Computed values

1. formation of PtF₅ and SiH₃F from PtF₆ and SiH₃ via gas-phase abstraction: CCSD(T)//ωB97X-D3(BJ) (remark: the same calculation in ωB97M-V missed its lab check on transition metals' reaction enthalpies; strong spin-orbit coupling is left out) ΔH_rxn at 298 K -450.1 kJ mol⁻¹
2. the gas-phase reaction Al(CH3)ClI → AlClI + CH3: optB88-vdW//PBE0-D3(BJ) (remark: not checked against measurements) enthalpy of reaction at 298 K 317.3 kJ mol⁻¹
3. the gas-phase reaction MoF6 + Si(NH2)4 → Mo(NH2)F5 + SiF(NH2)3, second reactant: a molecular model of an amino group; surface modeled: silicon nitride: CCSD(T)//ωB97X-D3(BJ) (remark: not checked against measurements) ΔH_rxn at 298 K -83.3 kJ mol⁻¹
4. the gas-phase reaction Co(EtCp)2 → Co(EtCp) + EtCp: RPBE//PBE0-D3(BJ) (remark: not checked against measurements; a ground state's spin is unsure) enthalpy of reaction at 298 K 318.7 kJ mol⁻¹